amorphous InGaZnO4, H atom (neighbours Ga at 1.73 Å (which has 4 O), In at 2.05 Å (4 O); nearest O at 2.45 and 2.50 Å) at an O vacancy holding one H (charge 0; as H on metal; the missing O was bonded to 1 In, 1 Ga and 1 Zn; nearest metals Ga at 1.9 Å, Zn at 1.9 Å, In at 2.5 Å, Ga at 2.6 Å and In at 2.9 Å) by r2SCAN meta-GGA (remark: not checked against measurements; a learned potential made the glass; it may ionize in a larger cell; this form is never the stable one in HSE06) => isotropic ¹H hyperfine coupling 46.7 MHz, principal ¹H hyperfine value (smallest in size) 42.8 MHz, principal ¹H hyperfine value (middle in size) 44.5 MHz, principal ¹H hyperfine value (largest in size) 52.7 MHz
a-InZnO (In:Zn = 1:5), H atom (neighbours Zn at 1.75 Å (which has 2 O), Zn at 1.87 Å (3 O); nearest O at 2.94 and 3.02 Å) at an O vacancy holding one H (charge 0; as H on metal; the missing O was bonded to 1 In and 3 Zn; nearest metals Zn at 1.7 Å, Zn at 2.0 Å, Zn at 2.2 Å, In at 2.7 Å and Zn at 3.2 Å) by r2SCAN meta-GGA (remark: not checked against measurements; a learned potential made the glass) => isotropic ¹H hyperfine coupling 130 MHz, principal ¹H hyperfine value (smallest in size) 127 MHz, principal ¹H hyperfine value (middle in size) 128 MHz, principal ¹H hyperfine value (largest in size) 134 MHz